| Crystal | Symmetry | System | Functional | Remark | Result |
|---|---|---|---|---|---|
| amorphous ternary oxide containing gallium and zinc in a mole ratio of 1 to 5 | - | Zn atom (with a share of the trapped electrons; neighbours O at 1.89 and 1.93 Å; nearest metal Ga at 2.45 Å; 1.57 Å from the defect) at an O vacancy (charge 0; the missing O was bonded to 1 Ga and 2 Zn; nearest metals Zn at 1.6 Å, Zn at 1.6 Å, Ga at 1.6 Å, Zn at 3.2 Å and Zn at 3.4 Å) | DFT (r2SCAN) | a learned potential made the glass | s-electron gain inside the atomic sphere vs. the same atom with no defect 0.10 |
| previously bare (111) facet of bixbyite-phase Y2O3 on which O atoms at an areal density of 0.5 nm⁻² have each been replaced with 2 Br | - | reaction O(surface) + Br2(g) → 2 Br(surface) + 1/2 O2(g), 1.94 nm² cell | HSE06//r2SCAN+rVV10 | not checked against measurements | average reaction energy from zero to this coverage -2.20 eV |
| Si2CN4 | Aea2 | Sc on C's site | DFT (r2SCAN) | this charge state isn't settled | Bader charge of the Sc atom in charge state -3 1.95 e |
| aqueous conversion of [Sr(NH2OH)(OH)(H2O)6]⁺ (dodecahedral, singlet, ligand bound by 1 amine N, protonated at O on N) to [Sr(NH2O)(H2O)6]⁺ (capped octahedral, singlet, ligand bound by 1 O on N) | - | balanced by liquid water; ligand, in any protonation state: hydroxylamine | r2SCAN-D4/SMD//B3LYP-D4 with no outer waters | not checked against measurements | standard Gibbs energy change at 25 °C 15.1 kJ/mol |
| zinc blende Al0.67Sc0.33N with As on 2.08% of the anion sites | - | stress-free, one quasi-random Al32Sc16N47As cell | r2SCAN+rVV10 | - | effective CN of Al 3.9; mean bond length around Al 1.912 Å; effective CN of Sc 4.0; mean bond length around Sc 2.081 Å; effective CN of N 3.8; mean bond length around N 1.951 Å |
| monoclinic HfO2 | - | interstitial Rh atom, charge +2, spin 1/2, about Ci symmetry, nucleus: Hf with 7 O at 2.02 to 2.29 Å, 4.72 Å from the atom with the most spin, mean of 2 alike | DD-PBE0 on HSE06 geometries | - | integrated spin magnetization in the atom's Voronoi volume 0.005 electrons |
| a C dangling bond (backed by three C, a C on a Si site of the top layer) with added CH3 near the interface of SiO2 on the polar faces of 4H-SiC (model 4) | - | 1.1 Å into the 4H-SiC from interface 1, the Si face, (0001), of 4H-SiC against SiO2 | hybrid DFT (HSE06) | one site in one model; shallow levels aren't counted; a lower structure may be missing; its depth differs with its charge | lowest-energy charge state throughout the 4H-SiC gap 0.00 e |
| a-InGaZnO (In:Ga:Zn = 2:3:1) | - | Ga atom (bonded to 4 O; 3.10 Å from the defect) at interstitial H (charge +1; as a hydroxyl; nearest metals In at 2.5 Å, In at 2.6 Å, In at 2.8 Å, In at 2.9 Å and Ga at 3.1 Å) | DFT (r2SCAN) | not checked against measurements; a learned potential made the glass; without the cell's charged background, about 0.2 eV higher per unit of positive charge; with the core hole its sign may differ | Ga 1s binding energy shift in the initial-state approximation, relative to the Ga mean in the pristine film -0.48 eV; initial-state Ga 1s core-level binding energy shift relative to the same atom in the defect-free structure 0.06 eV |
| bare monoclinic ZrO2(-111) | - | N atom (bonded to 2 C and Zr, and to Zr of the surface; one of 2 alike) of intact adsorbed Zr(NMe2)4, coverage 0.75 per nm² | PBEsol ΔSCF on r2SCAN+rVV10 geometries | not checked against measurements; at best metastable, as a reacted form is lower | N 1s XPS chemical shift referenced to nitrogen bonded to 2 C and Zr in gaseous tetrakis(dimethylamido)zirconium(IV) -0.21 eV |
| surface reaction ZrBr4* + AlCl2* → AlBrCl2* + ZrBr3* on Al-terminated D0_23-ZrAl3(110) | - | - | RPBE//rev-vdW-DF2 | this method puts whole depositions too far uphill | reaction energy with each species adsorbed separately 0.34 eV |
| lone P ad-atom on Zn(0001) | - | - | DFT-PBEsol | the same calculation in r2SCAN+rVV10 missed its lab check on barriers | lowest hopping diffusion barrier 0.251 eV |
| the aqueous oxidation of the Ge-Ge bond of GeH(GeH3)(OH)-GeH3 (a cluster model of germanium) by peracetic acid with HF | - | 3 further explicit waters, etchant at 1 mol/L, its parts already together, multistep oxidation | ωB97M-V/SMD//B3LYP-D4 | this method missed its lab check; the vibrations don't confirm a saddle | electronic energy ΔE of transition state 1 (hydrogen transfer and Ge–O bond formation) referenced to the free reactants -13.7 kJ/mol |
| gas-phase reaction Ti(N(CH3)2)4 + SiH3NHSiH3 → Ti(N(SiH3)2)(N(CH3)2)3 + HN(CH3)2 | - | second reactant: a molecular model of an imide bridge; surface modeled: silicon nitride | ωB97X-D3(BJ) | - | ΔS_r(T = 298 K, P = 1 bar) -11.3 J/(mol K); ΔZPVE from reactants to products 6.8 kJ/mol |
| single oxygen vacancy with an added NH unit near the amorphous HfO2/amorphous In2O3 heterointerface | - | 2.4 Å into the amorphous In2O3 from interface 1 | TASK | one site in one model; the glass itself may hold the carrier; the passivant doesn't stay bonded at the defect; includes a wider rearrangement of the stack; the same calculation in HSE06 missed its lab check | E(+3/+2) − E_V, with E_V of amorphous In2O3 0.58 eV; E(+2/0) − E_V, with E_V of amorphous In2O3 1.12 eV |
| WC | P-6m2 | WC-type structure, in uniaxial strain normal to (10-10), lateral lattice held | DFT (r2SCAN) | - | true stress at 1.2% tensile strain 8.57 GPa; true stress at 3% tensile strain 20.5 GPa; true stress at 6% tensile strain 37.3 GPa; true stress at 9% tensile strain 51.0 GPa; true stress at 12% tensile strain 61.7 GPa; true stress at 15% tensile strain 69.3 GPa |
| gaseous GeCl3(NiPr2) | - | name: trichloro(diisopropylamino)germane | binary-encounter-Bethe (BEB) theory on G0W0 levels//ωB97X-D3(BJ) | not checked against measurements | electron energy at the peak of the ionisation cross section 72 eV |
| Mo | Im-3m | (100) cleavage with Zr replacing Mo atoms at the fracture plane, 2.52 Zr per nm² or 1 per 4 primitive cells of the plane, neutral cell, cut between atomic planes 1.58 Å apart, with Zr in the crystal before cleaving | DFT (r2SCAN) | r2SCAN probably overstates the clean faces' magnetism | Zr Bader charge 1.17 e; minimum Zr-Mo distance 2.777 Å; expansion perpendicular to the sheet 0.07 Å |
| zinc-blende GaP | F-43m | Ge incorporated on the P sublattice, charge 0, spin 1/2, about C1 symmetry, nucleus: Ge with 4 Ga at 2.38 to 2.52 Å, part of the defect and with the most spin | r2SCAN on HSE06 geometries | sensitive to the k-mesh; the isotropic part lacks core polarization | isotropic ⁷³Ge hyperfine constant 5.33 MHz; anisotropic ⁷³Ge hyperfine coupling constant b (A∥ = a + 2b) -13.3 MHz |
| F-covered AlN(0001) (3 F per 4 topmost Al) | - | surface Al atom (bonded to 3 N, and to N of the adsorbate; 1.7 Å below the adsorbate-free surface's top heavy atom) beside intact adsorbed pyridine, coverage 1.00 per nm² | PBEsol ΔSCF on r2SCAN+rVV10 geometries | its lab check passed, but had no case like this; the slab has an unscreened polarization field; the slab's own field lowers the top's lines by roughly 0.55 eV against the substrate's; its calibration, in a metal, may not carry over; a bond of the surface opens | Al 2p3/2 binding energy (referenced to the vacuum level of the adsorbate-free surface, calibrated to one measured line) 79.89 eV |
| amorphous ternary oxide containing gallium and zinc in a mole ratio of 2 to 1 | - | Ga atom (bonded to 4 O; to 5 O without the defect; 2.30 Å from the defect) at an O vacancy holding two H (charge +2; as one H on metal and a hydroxyl; the missing O was bonded to 2 Ga and 2 Zn; nearest metals Ga at 1.7 Å, Ga at 2.3 Å, Zn at 2.4 Å, Zn at 2.5 Å and Ga at 3.5 Å) | LAK on r2SCAN geometries | such values missed their lab check; a learned potential made the glass | nuclear quadrupole coupling constant C_Q of ⁷¹Ga -15.3 MHz |
| C | Fd-3m | interstitial H atom at an intrinsic stacking fault (ISF) on (111), charge +1, relative to its lowest site in the bulk | PBEsol on rescaled r2SCAN geometries (VASP) | not checked against measurements; a relaxation didn't converge | E_seg (1.0 Å from the fault midplane, coordinated by 2 C) -0.185 eV |
| adsorbate-free Co(0001) | - | Cl atom (in ClHSi; bonded to Si) of reacted SiH3Cl (split into ClH2Si (on Co) and H (on Co)), coverage 1.19 per nm² | PBEsol ΔSCF on r2SCAN+rVV10 geometries | not checked against measurements; other products may be lower | Cl 2p3/2 BE shift (after adding the work function of the surface without adsorbates, reference: Cl attached to Si in SiH3Cl vapor) -1.80 eV |
| cubic BAs | F-43m | Si hopping between interstitial positions, path: the lowest for long-range travel, charge 0 | DFT-PBEsol | a rival form or path lies close; not checked against measurements | lowest principal value of the elastic dipole difference, saddle point minus orientation-averaged ground state (positive = expansive) -8.7 eV; middle eigenvalue of ΔP = P_saddle − ⟨P_ground state⟩, with ⟨ ⟩ the average over orientations (positive for lattice expansion) -6.9 eV; largest eigenvalue of ΔP_ij = P_ij(saddle) − ⟨P_ij(ground state)⟩ averaged over orientations (positive for lattice expansion) 9.7 eV |
| a bilayer of WSiGeN4 (N-Ge-N-W-N-Si-N from the bottom) on WSi2N4 in AbBcBbA CaAbAaC stacking | - | sites lettered from the bottom, anions in capitals, strained to a common lattice | HSE06 on r2SCAN+rVV10 geometries | not checked against measurements | calculated band gap E_g 2.01 eV |